First-principles data

With harmonic transition-state theory on optB88-vdW//rev-vdW-DF2, we obtain for the reaction SiC* → C* + Si* on Si-terminated CoSi2(111) (remark: the same calculation in rev-vdW-DF2 missed its lab check on barriers; the surface itself rearranges) a log10 kb (s⁻¹ per site, unit coverages) at 300 °C of 8.0.
With optB88-vdW//rev-vdW-DF2, we obtain for SiClI₂(ads) → SiClI(ads) + I(ads) on NiSi(111) with mixed Ni/Si termination (remark: not checked against measurements; the surface itself rearranges; a bond is so stretched that an adsorbate may be little more than its pieces) a reaction energy with each species adsorbed separately of -0.66 eV.
Calculations on the reaction CH2C* → CH2* + C* on Mo(110) with harmonic transition-state theory on rev-vdW-DF2 (remark: this method missed its lab check on barriers) yield a log10 of the rate constant of the forward reaction in s⁻¹ at 200 °C of 1.1, a log10 of the rate constant of the forward reaction in s⁻¹ at 300 °C of 3.2, a log10 of the rate constant of the forward reaction in s⁻¹ at 400 °C of 4.7 and a log10 kb (s⁻¹ per site, unit coverages) at 300 °C of 0.4.
Calculations on interstitial O atom in the vicinity of the a-SiO₂/a-InGaZnO₄ interface (0.4 Å into the amorphous InGaZnO4 from interface 2, bonded to 1 O + 1 Si at charge +1, bonded to 1 Si + 1 Zn at charge -2) with HISS (remark: one site in one model; the defect moves or rebonds away from this site; not converged with the cell's size; the same calculation in HSE06 missed its lab check) yield an effective correlation energy U for defect charge q = -1 of -0.72 eV.
With RPBE//rev-vdW-DF2, we obtain for CH₃CH₂CH₃* → CH₃CHCH₃* + H* on the Al-terminated Al₃Ti(110) surface (remark: the reactant is unbound in this method, so this means little) an activation barrier relative to the adsorbed reactant of 1.84 eV.
Calculations on one adsorbed Al atom on the bare (110) surface of NiAl with transition-state theory on rev-vdW-DF2 with r2SCAN+rVV10's prefactor (remark: the same calculation in r2SCAN+rVV10 missed its lab check on barriers; the prefactor is assumed, and may be tenfold off) yield a Γ_hop per path in the easiest direction at 25 °C of 2.6e+08 s⁻¹, a Γ_hop per path in the easiest direction at 100 °C of 1.8e+09 s⁻¹, a Γ_hop per path in the easiest direction at 250 °C of 1.6e+10 s⁻¹ and a Γ_hop per path in the easiest direction at 400 °C of 5.6e+10 s⁻¹.
Calculations on MoO₂Cl₂ adsorbed on a bare amorphous InGaZnO₄ slab (molecular adsorption, coverage 0.86 nm⁻²) with rev-vdW-DF2//r2SCAN+rVV10 (remark: not checked against measurements; partly dissociated, with a bond stretched by over 18%; one small patch, and a learned potential made the glass; at best metastable, as a reacted form is lower in r2SCAN+rVV10) yield an E_slab+ads − E_slab − E_ads,free of -2.45 eV.
With B2GP-PLYP-D3(BJ)//ωB97X-D3(BJ), we obtain for the gas-phase dissociation Ta(NMe2)3 → Ta(NMe2)2 + NMe2 (remark: not checked against measurements) a D_0 of 3.86 eV.
With HSE06, we obtain for an interface-adjacent O vacancy in the SiO₂/4H-SiC(112̄0) heterostructure (interface 2, depth 1.7 Å into a-SiO₂, 2 silicon neighbors) (remark: one site in one model; one charge is only metastable; this method missed its lab check) an E(0/-1) − EV in terms of the 4H-SiC valence band edge of 3.46 eV, an E_CBM − ε(0/-1) in 4H-SiC of -0.32 eV, a (0/-1) charge transition level above the VBM of amorphous SiO₂ of 5.60 eV and an E_CBM(a-SiO₂) − ε(0/-1) of 1.87 eV.
Calculations on an ordered monolayer of the sulfonic acid C18H38O3S (R-SO3H → RSO3* + ½ H2, R = octadecyl) on bare Cu(100) (3.94 molecules per nm², 1 per cell) with optB88-vdW on rev-vdW-DF2 geometries (remark: this kind of calculation missed its lab check; such changes were mostly too negative; noisy by about 0.05 eV) yield a work-function modification Δϕ due to the coating of 0.21 eV.
With r2SCAN, we obtain for annealed hcp Ru(101̄0) surface with 7.6 randomly deposited O atoms per nm² (mean of 2 samples, cut with its top layer 0.78 Å above the next, 92 Å² surface cell) (remark: the samples are probably one ordered structure) an average Ru-O bonding distance, added atoms to substrate atoms of 2.03 Å.
Calculations on a free-standing (010) film of 2 cation layers cut from polar orthorhombic (Pca21) ZrO2 (polar axis c, with 2 H2O taken up on each face per 27 Å² cell) with HSE06 on r2SCAN+rVV10 geometries (remark: not checked against measurements) yield an excess energy over the bulk monoclinic (P21/c) polymorph and free H₂O molecules at 0 K of 42.5 meV per cation and a parent-crystal ΔE vs. bulk monoclinic (P21/c) of 62.7 meV per cation.
With HSE06 on r2SCAN geometries, we obtain for a Zn atom (bonded to 4 O; 3.55 Å from the defect) at interstitial H (charge -1; as H on metal; nearest metals Ga at 1.6 Å, In at 2.2 Å, Zn at 2.5 Å, In at 3.4 Å and Ga at 3.5 Å) in amorphous In-Ga-Zn-O (In:Ga:Zn = 1:1:4) (remark: such values missed their lab check; a learned potential made the glass; usually not the lowest form at this charge; includes a lasting rearrangement of the glass) a nuclear quadrupole coupling constant C_Q of ⁶⁷Zn of 9.8 MHz.
With r2SCAN, we obtain for diffusion of the Al interstitial or interstitialcy along the Σ5 (001) twist grain boundary in diamond-cubic Si (charge +1) (remark: not checked against measurements; no finite-size charge correction) a migration activation energy Ea,m parallel to [310] of 1.54 eV and a migration activation energy Ea,m parallel to [1̄30] of 1.56 eV.
With HSE06, we obtain for carbon-site oxygen adjacent to silicon-site boron (O_C–B_Si) in 4H-silicon carbide [No. 186] (4H polytype, charge 0, spin 1/2, on the hexagonal site of C and the quasi-cubic site of Si, about Cs symmetry, nucleus: Si with 4 C at 1.88 to 1.90 Å, 3.06 Å from the atom with the most spin, mean of 2 alike) (remark: the isotropic part lacks core polarization) an isotropic hyperfine constant a(²⁹Si) of -38.3 MHz and an anisotropic part b of the silicon-29 hyperfine interaction (where A∥ = a + 2b) of -2.14 MHz.
Calculations on the mean line of the regular Hf atoms inside the amorphous HfO2 in a stack of HfO2 on In-terminated InAs(001) with PBEsol on HSE06 geometries (remark: one small model of the interface; the frozen core made Hf's shifts 21% too large in test molecules) yield an atom-to-atom standard deviation σ of the Hf 4f chemical shift (initial state) of 0.32 eV.
With HSE06 ΔSCF on r2SCAN+rVV10 geometries, we obtain for a surface Cu atom (bonded to O; 1.2 Å below the surface's top heavy atom; one of 4 alike) of clean Cu₂O(111) slab (remark: its lab check passed, but had no case like this; another termination may be more stable; the surface is metastable, as it has a lower form; less sure for a transition metal in a compound) a Cu 2p3/2 CLS relative to the substrate component of 0.29 eV.
Calculations on an O atom (bonded to 2 Ga; 3.97 Å from the defect) at interstitial H (charge -1; as H on metal; nearest metals Zn at 1.7 Å, Zn at 1.7 Å, Zn at 2.4 Å, Zn at 3.1 Å and In at 3.1 Å) in amorphous In-Ga-Zn-O (In:Ga:Zn = 1:3:2) with HSE06 on r2SCAN geometries (remark: such values missed their lab check; a learned potential made the glass; usually not the lowest form at this charge) yield a ¹⁷O NMR quadrupolar coupling parameter C_Q of 4.87 MHz.
Calculations on Si in place of one Cu atom 1.0 Å below the Al-terminated θ-CuAl2(001) surface with BEEF-vdW on rescaled rev-vdW-DF2 geometries (remark: the same calculation in rev-vdW-DF2 missed its lab check on pure metals; reference state: run without spin, though it may be magnetic) yield a segregation energy E_seg with respect to the same type of site at a depth of 3.5 Å (negative if this site is favoured) of -0.25 eV.
With ωB97M-V/SMD//B3LYP-D4, we obtain for the intermediate in the aqueous cleavage of the Si-C bond of Si(CH2SiH3)2(OH)-CH2SiH3 (a cluster model of SiC or SiCO) by HF2⁻ (3 further explicit waters, etchant at 1 mol/L, associative path; at this point: adduct) a Wiberg bond index of the Si–C bond to the leaving group of 0.80, an IAO atomic charge at the Si centre of 1.54 e, an IAO charge q(C) of the leaving atom of -1.07 e and a Wiberg bond index of the newly formed Si–F bond of 0.33.
Calculations on the ionizing electron–Mo(CO)₅(PH₃) collision in the gas phase that yields the Mo(CO)₄(PH₃) cation, a neutral CO fragment and 2 free electrons with B2GP-PLYP-D3(BJ)//ωB97X-D3(BJ) (remark: not checked against measurements) yield a thermochemical threshold at 0 K of 9.64 eV.
Calculations on the etch step (*O)3SiF + H2S(g) → (*O)2SiF(SH) + *OH (H2S breaking the Si-O back bond) on a-SiO₂ (4.1 OH/nm²) (at the silicon atom that originally has one 1.58 Å Si-F bond and 1.60, 1.61 and 1.63 Å Si-O bonds, losing the 1.63 Å bond, 1.45 nm² per cell) with transition-state theory on HSE06-D3(BJ)//r2SCAN+rVV10 with a ωB97M-V cluster correction (remark: r2SCAN+rVV10 missed its lab check on barriers; one patch of a glass that a learned potential made; one site of one small amorphous model; the reference surface relaxed to a lower form; the surface is metastable, as it has a lower form) yield a log10 of the reaction rate per free site in s⁻¹ from the gas phase at 1 Torr and 25 °C of -26.4, a log10 of the reaction rate per free site in s⁻¹ from the gas phase at 1 Torr and 250 °C of -14.3, a log10 of the reaction rate per free site in s⁻¹ from the gas phase at 1 Torr and 600 °C of -7.6, a log base 10 of the per-second reaction rate constant of the adsorbed species at 25 °C of -23.0, a log base 10 of the per-second reaction rate constant of the adsorbed species at 250 °C of -8.2 and a log base 10 of the per-second reaction rate constant of the adsorbed species at 600 °C of -0.3.
Calculations on Al occupying a Sc site at the coincidence-site-lattice Σ3 (112)[11̄0] symmetric tilt boundary in L1_2 Al₃Sc (antisite atoms at a planar density of 1 per 1.64 nm²) with PBEsol (remark: not checked against measurements; the cut leaves faces that lie above the crystal's plain ones) yield a Rice-Wang change in work of separation per antisite atom, with the antisite atom at its most stable site on either fracture surface (negative = embrittling) of -0.85 eV.
Calculations on the loss of one H atom from adsorbed CH₃OH to the Pt(111) surface, leaving CH₂OH* and H* with harmonic transition-state theory on RPBE//rev-vdW-DF2 yield a log10 of the rate constant of the forward reaction in s⁻¹ at 200 °C of 6.6, a log10 of the rate constant of the forward reaction in s⁻¹ at 300 °C of 7.7, a log10 of the rate constant of the forward reaction in s⁻¹ at 400 °C of 8.4, a log10 kb (s⁻¹ per site, unit coverages) at 300 °C of 5.6 and a reactive sticking coefficient at 300 °C (log10) of -9.2.